DFT results

* low-density non-crystalline InGaZnO4 (mass density 5.53 g/cm³), Ga atom (bonded to 4 O; 3.90 Å from the defect) at an O vacancy (charge +2; the missing O was bonded to 2 Ga and 2 Zn; nearest metals Zn at 2.1 Å, Ga at 2.3 Å, Ga at 2.4 Å, Zn at 2.4 Å and Ga at 2.9 Å): HSE06 on r2SCAN geometries (remark: such values missed their lab check; a learned potential made the glass) ⁷¹Ga quadrupolar coupling constant C_Q -8.1 MHz
* amorphous phase of In-Ga-Zn-O with 1:1:2 cation stoichiometry, Ga atom (bonded to 4 O at 1.82 to 1.91 Å) (the higher in coupling of 2 such), non-defective cell, melt-quench realization 1: r2SCAN with semicore states (remark: such values missed their lab check; a learned potential made the glass) ⁷¹Ga quadrupolar coupling constant C_Q 23.6 MHz